DFT results

Calculations on a S dopant on an O site in monoclinic gallium(III) oxide (threefold (two octahedral Ga neighbors) O site, charge +2, S relaxed off the site, no free-carrier scattering, 1e20 defects/cm³, axes b < c < a) with PBEsol (partly with r²SCAN force constants) + T-matrix and Boltzmann transport (remark: the same calculation in r2SCAN missed its lab check on dopants that give free carriers; the defect's scattering is probably a little low) yield an a-axis phonon thermal conductivity at 300 K of 10.7 W/mK, a κ_ph (∥ b, T = 300 K) of 15.9 W/mK and a lattice contribution to the thermal conductivity normal to both the a and b axes at 300 K of 13.7 W/mK.

With r2SCAN, we obtain for a Ga atom (bonded to 4 O; 3.72 Å from the defect) at interstitial H (charge -1; as a hydroxyl; nearest metals In at 2.4 Å, Ga at 2.5 Å, Ga at 2.7 Å, In at 2.8 Å and In at 2.8 Å) in amorphous In-Ga-Zn-O (In:Ga:Zn = 1:4:1) (remark: such values missed their lab check; a learned potential made the glass; metals trap two of the electrons, and in HSE06 such forms are almost never as stable as charge +1; includes a lasting rearrangement of the glass) a C_Q(⁷¹Ga) of -12.4 MHz and an EFG tensor asymmetry of 0.60.

Calculations on Ag on Ta's site in amorphous TaB2 (mean over sites) with PBEsol on r²SCAN geometries (remark: not checked against measurements; a learned potential made the glass; some hops end in hardly any well; only 2 sites gave a value; sites were chosen for an easy hop of the host's atom) yield an activation energy of the vacancy hop relative to that of Ta itself (difference in barriers minus vacancy binding) of -2.19 eV.

With BEEF-vdW on rescaled rev-vdW-DF2 geometries, we obtain for the NiSi(111) slab with one Sc atom substituted at the Ni site 0.3 Å below its Ni/Si-terminated surface (axes b < a < c, Sc relaxes off the site) (remark: the same calculation in rev-vdW-DF2 missed its lab check on pure metals; a host atom moved far off its site; reference state: metastable, as a structure with a displaced host atom lies lower) a seg. energy (ref. like site at depth 4.0 Å, negative favors this site) of -1.97 eV.

Calculations on one Ge interstitial in porous carbon-doped oxide (SiCOH) with a methyl-to-Si ratio of 2/3 (Fermi level at mid-gap) with DD-PBE0 on r²SCAN geometries (remark: not checked against measurements; the glass is a bond-switching model; no lower charge was tried) yield a ground-state charge state of 0.00 e.

Calculations on the O atom (of those within 4 Å) whose 1s level changes most at an O vacancy (charge +2) in amorphous In-Zn oxide (In:Zn = 5:1) with r²SCAN with a full core hole (remark: such values missed their lab check; a learned potential made the glass; some sites aren't minima in HSE06; some sites include a lasting rearrangement of the glass) yield a mean O K-edge XAS centroid shift over 34 sites, relative to the same atom in the defect-free structure of -0.07 eV, an O K-edge absorption centroid shift relative to the same atom without the defect, minimum over 34 sites of -0.77 eV, a defect-induced shift of the O K-edge XAS centroid for the same atom (highest of 34 sites) of 0.81 eV, a standard deviation (1σ) of the O K-edge absorption centroid shift over 34 sites of 0.34 eV, a change in centroid energy of an atom's O K-edge absorption on introducing the defect, averaged over the 4 sites with a first coordination shell of 2 In and 1 Zn of -0.06 eV and a shift of the O K-edge absorption centroid relative to the same atom without the defect, mean over the 7 sites bonded to 3 In of 0.06 eV.

With r²SCAN+rVV10, we obtain for an adsorbed In4 cluster on fully H-capped 4H-SiC(0001) (one Si–H bond per top-layer Si) (lowest heaped or upright form) a minimum intra-cluster In-In bond length of 2.87 Å, a shortest distance to a surface H atom of 3.06 Å, a net Bader charge of the cluster of 0.06 e, a cluster-projected net spin moment, Hirshfeld scheme of 1.9 μB and a cluster–support adhesion energy, E_adh (gas-phase cluster fixed in the adsorbed geometry as reference, positive for binding) of 0.32 eV.

Calculations on a complex of a Si dopant on an In site and an In vacancy in cubic indium phosphide [F-43m, #216] (charge -2, atom: P with 1 Si at 2.23 Å and 2 In at 2.58 Å, 2.2 Å from the defect) with r2SCAN yield a ground-state Bader charge of P of -0.92 e and a P Bader charge variation ΔQ with respect to the perfect lattice of -0.10 e.